{"formula": "O2 Pb3 S2 Ti3", "sg": "C2", "xc": "PBE", "avg. 1NN shell distance (Pb site) [Å]": 3.079}
{"formula": "Pb3CGe2", "sg": "Cm", "xc": "PBEsol", "avg. 1NN shell distance (Pb site) [Å]": 2.520}
{"formula": "C1 Ge4 Pb1 Si4", "sg": "Cm", "xc": "PBEsol", "avg. 1NN shell distance (Pb site) [Å]": 2.353}
{"formula": "F5 O1 Pb2", "sg": "C2/m", "xc": "PBEsol", "avg. 1NN shell distance (Pb site) [Å]": 2.226}
{"formula": "C1 Ge1 Pb4", "sg": "Cm", "xc": "PBEsol", "avg. 1NN shell distance (Pb site) [Å]": 2.874}
{"formula": "Pb2Ge2C", "sg": "Cm", "case": "on the lattice of Sn2Ge2C", "xc": "PBE", "remark": "doubtful: the result may have an error that comes from the set-up or the analysis", "avg. 1NN shell distance (Pb site) [Å]": 2.646}
{"formula": "C1 Pb2 Si1", "sg": "Cm", "xc": "r2SCAN", "avg. 1NN shell distance (Pb site) [Å]": 2.771}
{"formula": "C1 Ge1 Pb2", "sg": "P3m1", "xc": "PBE", "remark": "doubtful: the result may have an error that comes from the set-up or the analysis", "avg. 1NN shell distance (Pb site) [Å]": 2.527}
{"formula": "C1 Pb2 Se1 Te5", "sg": "P3m1", "case": "using the Sn2SeCTe5 cell parameters", "xc": "rev-vdW-DF2", "remark": "doubtful: the result may have an error that comes from the set-up or the analysis", "avg. 1NN shell distance (Pb site) [Å]": 3.140}
{"formula": "C1 Ge3 Pb3 Sn1", "sg": "Cm", "xc": "r2SCAN", "avg. 1NN shell distance (Pb site) [Å]": 2.357}